## C$_{3}$H$_{6}$F$_{3}$O$_{3}$SSe$_{2}$ (P$\bar{1}$, #2)
r2SCAN+rVV10 shifted to the HSE06 gap results
computed absorption threshold measured from the band-gap energy: 0.00 eV
threshold energy for direct absorption of 10 per micrometer: 2.10 eV
ideal solar conversion efficiency of a 0.5 micron thick PV cell without phonon-assisted absorption: 24.3 %

## orthorhombic PbTm2Se4 (Pnma)
r2SCAN+rVV10 shifted to the HSE06 gap results
remark: 4f levels left out
computed absorption threshold measured from the band-gap energy: 0.42 eV
threshold energy for direct absorption of 10 per micrometer: 3.29 eV
589 nm absorption coefficient due to k-conserving transitions: 0.00 per μm
ideal solar conversion efficiency of a 0.5 micron thick PV cell without phonon-assisted absorption: 3.8 %

## HgNbI$_{6}$ (C2/m, #12)
r2SCAN+rVV10 shifted to the HSE06 gap results
computed absorption threshold measured from the band-gap energy: 0.12 eV
threshold energy for direct absorption of 10 per micrometer: 1.68 eV
ideal solar conversion efficiency of a 0.5 micron thick PV cell without phonon-assisted absorption: 28.9 %

## Co$_{2}$In$_{2}$O$_{7}$ (I4$_{1}$/amd, #141)
r2SCAN+U shifted to the HSE06 gap results
computed absorption threshold measured from the band-gap energy: 0.29 eV
threshold energy for direct absorption of 10 per micrometer: 2.54 eV
589 nm absorption coefficient due to k-conserving transitions: 0.70 per μm
ideal solar conversion efficiency of a 0.5 micron thick PV cell without phonon-assisted absorption: 17.1 %

## SrCa2As2 (P-3m1)
r2SCAN+rVV10 shifted to the HSE06 gap results
computed absorption threshold measured from the band-gap energy: 0.27 eV
threshold energy for direct absorption of 10 per micrometer: 2.67 eV
589 nm absorption coefficient due to k-conserving transitions: 0.00 per μm
ideal solar conversion efficiency of a 0.5 micron thick PV cell without phonon-assisted absorption: 11.9 %

## Na$_{2}$LiSnBr$_{6}$ (R3, #146)
r2SCAN+rVV10 shifted to the HSE06 gap results
computed absorption threshold measured from the band-gap energy: 0.08 eV
threshold energy for direct absorption of 10 per micrometer: 3.46 eV
589 nm absorption coefficient due to k-conserving transitions: 0.00 per μm
ideal solar conversion efficiency of a 0.5 micron thick PV cell without phonon-assisted absorption: 2.8 %

## Bi$_{2}$IrS$_{4}$Br (C2/m, #12)
r2SCAN shifted to the HSE06 gap + spin-orbit coupling results
computed absorption threshold measured from the band-gap energy: 0.52 eV
threshold energy for direct absorption of 10 per micrometer: 2.03 eV
589 nm absorption coefficient due to k-conserving transitions: 13 per μm
ideal solar conversion efficiency of a 0.5 micron thick PV cell without phonon-assisted absorption: 16.8 %

## Cs$_{4}$Rb$_{2}$SbAs (P$\bar{6}$m2, #187)
r2SCAN+rVV10 shifted to the HSE06 gap results
computed absorption threshold measured from the band-gap energy: 0.36 eV
threshold energy for direct absorption of 10 per micrometer: 1.52 eV
589 nm absorption coefficient due to k-conserving transitions: 26 per μm
ideal solar conversion efficiency of a 0.5 micron thick PV cell without phonon-assisted absorption: 13.0 %